DFT results

Compound	System	Method	Remark	Result
silver diffusion along the Σ5 (310)[001] symmetric tilt grain boundary in fcc copper	-	DFT (r2SCAN)	this method missed its lab check; may depend on the cell's width	Q ∥ [001] (incl. any defect formation) 1.56 eV; Q ∥ [1-30] (incl. any defect formation) 1.62 eV; activation energy in the easiest direction minus the bulk value -0.24 eV; segregation-corrected activation energy difference, Qgb + E_seg − Q_bulk (easiest direction) -1.03 eV
Ru self-diffusion along the (21-31) twin boundary in hcp Ru	-	DFT-PBEsol	the same calculation in r2SCAN missed its lab check	Q ∥ [-12-1-3] (incl. any defect formation) 2.37 eV; activation energy including any defect formation (in the plane, perpendicular to [-12-1-3]) 2.37 eV; activation energy in the easiest direction minus the bulk value -3.20 eV
Mo self-diffusion along the Σ9 (221)[1-10] symmetric tilt grain boundary in bcc Mo	-	RPBE	the same calculation in r2SCAN missed its lab check	Q ∥ [1-10] (incl. any defect formation) 0.49 eV; Q ∥ [11-4] (incl. any defect formation) 1.96 eV; activation energy in the easiest direction minus the bulk value -3.46 eV
lattice diffusion of N in fcc Rh	-	DFT (r2SCAN)	this method missed its lab check	activation energy for diffusion (including any defect formation energy) 1.24 eV
C diffusion along the coincidence interface of Rh(111) with O-terminated α-quartz SiO2(0001)	matched at 13:4 surface cells, rotated by 13.9°, SiO2 strained by -1.5% and -1.5%	DFT (r2SCAN)	this method missed its lab check; an idealized interface	Q ∥ [-101] (incl. any defect formation) 1.15 eV; Q ∥ [1-21] (incl. any defect formation) 1.15 eV; activation energy in the easiest direction minus the bulk value -0.46 eV; segregation-corrected activation energy difference, Qgb + E_seg − Q_bulk (easiest direction) -1.27 eV
hydrogen diffusion along the Σ5 (310)[001] symmetric tilt grain boundary in fcc silver	-	RPBE	the same calculation in r2SCAN missed its lab check	Q ∥ [001] (incl. any defect formation) 0.09 eV; Q ∥ [1-30] (incl. any defect formation) 0.17 eV; activation energy in the easiest direction minus the bulk value -0.05 eV; segregation-corrected activation energy difference, Qgb + E_seg − Q_bulk (easiest direction) -0.24 eV
nickel diffusion along the Σ5 (210)[001] symmetric tilt grain boundary in fcc aluminum	-	DFT-PBEsol	the same calculation in r2SCAN missed its lab check	Q ∥ [001] (incl. any defect formation) 1.07 eV; Q ∥ [1-20] (incl. any defect formation) 1.15 eV; activation energy in the easiest direction minus the bulk value -0.56 eV; segregation-corrected activation energy difference, Qgb + E_seg − Q_bulk (easiest direction) -1.55 eV
Mn diffusing along the Cu(111)/TiN(111) CSL interface (Ti termination)	matched at 4:3 surface cells, rotated by 30°, TiN strained by -2.4% and -2.4%	DFT (r2SCAN)	this method missed its lab check; an idealized interface	Q ∥ [-101] (incl. any defect formation) 1.45 eV; Q ∥ [1-21] (incl. any defect formation) 1.45 eV
Cu self-diffusion along the coincidence interface of Cu(111) with Al-terminated wurtzite AlN(0001)	matched at 13:9 surface cells, rotated by 13.9°, AlN strained by -2.2% and -2.2%	DFT-PBEsol	the same calculation in r2SCAN missed its lab check; an idealized interface	Q ∥ [-101] (incl. any defect formation) 1.93 eV; Q ∥ [1-21] (incl. any defect formation) 1.93 eV; activation energy in the easiest direction minus the bulk value -0.14 eV
Pd diffusion along the Σ9 (221)[1-10] symmetric tilt grain boundary in fcc Au	-	RPBE	the same calculation in r2SCAN missed its lab check	Q ∥ [1-10] (incl. any defect formation) 0.97 eV; Q ∥ [11-4] (incl. any defect formation) 0.97 eV
Rh self-diffusion along the coincidence interface of Rh(111) with N-terminated TiN(111)	matched at 16:13 surface cells, rotated by 13.9°, TiN strained by -0.4% and -0.4%	DFT (r2SCAN)	this method missed its lab check; an idealized interface	Q ∥ [-101] (incl. any defect formation) 1.79 eV; Q ∥ [1-21] (incl. any defect formation) 1.79 eV; activation energy in the easiest direction minus the bulk value -1.91 eV
bulk diffusion of carbon in bcc niobium	-	RPBE	the same calculation in r2SCAN missed its lab check	activation energy for diffusion (including any defect formation energy) 1.35 eV
O diffusion along the coincidence interface of Mo(110) with Ta-terminated WC-type TaN(0001)	matched at 15:14 surface cells, rotated by 0.4°, TaN strained by 1.4% and -0.7%	RPBE	the same calculation in r2SCAN missed its lab check; an idealized interface	Q ∥ [-111] (incl. any defect formation) 1.92 eV; Q ∥ [1-12] (incl. any defect formation) 1.54 eV
Ir boundary self-diffusion along the Σ5 (310)[001] symmetrical tilt GB in fcc Ir	-	RPBE	the same calculation in r2SCAN missed its lab check	Q ∥ [001] (incl. any defect formation) 1.95 eV; Q ∥ [1-30] (incl. any defect formation) 1.88 eV; activation energy in the easiest direction minus the bulk value -2.19 eV
Cu self-diffusion along the coincidence interface of Cu(111) with bcc Ta(110)	matched at 14:10 surface cells, rotated by 10.2°, Ta strained by 3.1% and -2.7%	DFT (r2SCAN)	this method missed its lab check; an idealized interface	Q ∥ [-101] (incl. any defect formation) 1.18 eV; Q ∥ [1-21] (incl. any defect formation) 1.18 eV; activation energy in the easiest direction minus the bulk value -0.78 eV
Al diffusion along the coincidence interface of Cu(111) with β-Si3N4(0001)	matched at 9:1 surface cells, rotated by 0°, Si3N4 strained by -0.3% and -0.3%	RPBE	the same calculation in r2SCAN missed its lab check; an idealized interface	Q ∥ [-101] (incl. any defect formation) 1.72 eV; Q ∥ [1-21] (incl. any defect formation) 1.72 eV; activation energy in the easiest direction minus the bulk value 0.09 eV; segregation-corrected activation energy difference, Qgb + E_seg − Q_bulk (easiest direction) -0.26 eV
Rh self-diffusion along the coincidence interface of Rh(111) with Si-terminated 3C-SiC(111)	matched at 4:3 surface cells, rotated by 30°, SiC strained by 0.7% and 0.7%	DFT-PBEsol	the same calculation in r2SCAN missed its lab check; an idealized interface; may depend on the cell's width	Q ∥ [-101] (incl. any defect formation) 3.35 eV; Q ∥ [1-21] (incl. any defect formation) 3.35 eV
diffusive transport of chlorine along the Σ3[1-10](111) symmetric tilt GB in tungsten (bcc)	-	RPBE	the same calculation in r2SCAN missed its lab check	Q ∥ [1-10] (incl. any defect formation) 1.47 eV; Q ∥ [11-2] (incl. any defect formation) 1.47 eV; activation energy in the easiest direction minus the bulk value -2.40 eV; segregation-corrected activation energy difference, Qgb + E_seg − Q_bulk (easiest direction) -4.40 eV
Al diffusion along the coincidence interface of Cu(111) with C-terminated 3C-SiC(-1-1-1)	matched at 13:9 surface cells, rotated by 13.9°, SiC strained by -1.4% and -1.4%	DFT-PBEsol	the same calculation in r2SCAN missed its lab check; an idealized interface	Q ∥ [-101] (incl. any defect formation) 1.21 eV; Q ∥ [1-21] (incl. any defect formation) 1.21 eV; activation energy in the easiest direction minus the bulk value -0.77 eV; segregation-corrected activation energy difference, Qgb + E_seg − Q_bulk (easiest direction) -1.09 eV
O diffusion along the coherent interface of Rh(111) with Ru(0001)	matched at 1:1 surface cells, rotated by 0°, Ru strained by -0.6% and -0.6%	DFT-PBEsol	the same calculation in r2SCAN missed its lab check; an idealized interface	Q ∥ [-101] (incl. any defect formation) 1.55 eV; Q ∥ [1-21] (incl. any defect formation) 1.55 eV; activation energy in the easiest direction minus the bulk value 0.07 eV; segregation-corrected activation energy difference, Qgb + E_seg − Q_bulk (easiest direction) -0.18 eV